{"formula": "Cs2SnHgBr6", "sg": "R-3", "case": "+3.6% biaxial strain in the (0001) plane", "xc": "vdW-DF", "energy relative to the unstrained cell [meV/atom]": 10.20, "mean in-plane stress, positive in tension [GPa]": 1.175}
{"formula": "3R-CuAlO2", "case": "+1.5% biaxial strain in the (10-10) plane, other dimensions held", "xc": "r2SCAN", "energy relative to the unstrained cell [meV/atom]": 6.972, "mean in-plane stress, positive in tension [GPa]": 7.642}
{"formula": "ordered AgCl0.75Br0.25", "sg": "I-42m, #121", "case": "+0.75% uniaxial strain along [001]", "xc": "r2SCAN", "energy relative to the unstrained cell [meV/atom]": 0.008, "uniaxial stress, positive in tension [GPa]": 0.012}
{"formula": "TiS3", "sg": "Cmcm", "case": "-0.75% biaxial strain in the (010) plane", "xc": "GFN1-xTB (tight binding)", "remark": "doubtful: it relaxed to a cell whose proportions differ from the given one's by over 8%", "energy relative to the unstrained cell [meV/atom]": 0.992, "mean in-plane stress, positive in tension [GPa]": -1.323}
{"formula": "LaPdZnGe2", "sg": "I-4m2, #119", "case": "-2% biaxial strain in the (110) plane", "xc": "PET-MAD-S 1.6 (machine-learned potential)", "energy relative to the unstrained cell [meV/atom]": 6.961, "mean in-plane stress, positive in tension [GPa]": -2.944}
{"formula": "LiGaSSe", "sg": "I2_12_12_1, #24", "case": "-1% biaxial strain in the (010) plane", "xc": "SevenNet-0 (machine-learned potential)", "energy relative to the unstrained cell [meV/atom]": 0.741, "mean in-plane stress, positive in tension [GPa]": -0.539}
{"formula": "YSF", "sg": "Pnma, #62", "case": "-1% biaxial strain in the (001) plane", "xc": "PBEsol", "energy relative to the unstrained cell [meV/atom]": 1.417, "mean in-plane stress, positive in tension [GPa]": -1.161}
{"formula": "PtAu3", "sg": "C2/m, #12", "case": "-1.2% biaxial strain in the (001) plane", "xc": "SevenNet-l3i5 (machine-learned potential)", "energy relative to the unstrained cell [meV/atom]": 1.971, "mean in-plane stress, positive in tension [GPa]": -1.551}
{"formula": "Ba4N2HI", "sg": "R-3m, #166", "case": "+2.25% uniaxial strain along [0001], other dimensions held", "xc": "AM05", "energy relative to the unstrained cell [meV/atom]": 2.647, "uniaxial stress, positive in tension [GPa]": 1.349}
{"formula": "In3AlP3As", "sg": "Amm2, #38", "case": "+1.2% biaxial strain in the (010) plane", "xc": "PBEsol", "energy relative to the unstrained cell [meV/atom]": 2.916, "mean in-plane stress, positive in tension [GPa]": 1.563}
{"formula": "LuNi2Si2", "sg": "I4/mmm, #139", "case": "+2% uniaxial strain along [100], other dimensions held", "xc": "PET-OMat-S (machine-learned potential)", "energy relative to the unstrained cell [meV/atom]": 4.111, "uniaxial stress, positive in tension [GPa]": 4.522}
{"formula": "MgGeO3", "sg": "P2_1/m, #11", "case": "+1.2% biaxial strain in the (001) plane", "xc": "rVV10", "energy relative to the unstrained cell [meV/atom]": 2.571, "mean in-plane stress, positive in tension [GPa]": 2.760}
{"formula": "Ag2CdSiSeTe3", "sg": "Cm, #8", "case": "-1.2% biaxial strain in the (100) plane", "xc": "r2SCAN", "energy relative to the unstrained cell [meV/atom]": 1.993, "mean in-plane stress, positive in tension [GPa]": -0.880}
{"formula": "InGaP2", "sg": "P3m1", "case": "-2.25% uniaxial strain along [1-100]", "xc": "r2SCAN", "energy relative to the unstrained cell [meV/atom]": 4.220, "uniaxial stress, positive in tension [GPa]": -2.557}
{"formula": "B5Bi2As2Sb", "sg": "R3m, #160", "case": "+1% biaxial strain in the (0001) plane", "xc": "r²SCAN+SOC", "energy relative to the unstrained cell [meV/atom]": 2.740, "mean in-plane stress, positive in tension [GPa]": 2.490}
{"formula": "Al4N3P", "sg": "Pm, #6", "case": "-1.5% biaxial strain in the (001) plane", "xc": "PBEsol", "energy relative to the unstrained cell [meV/atom]": 5.079, "mean in-plane stress, positive in tension [GPa]": -4.396}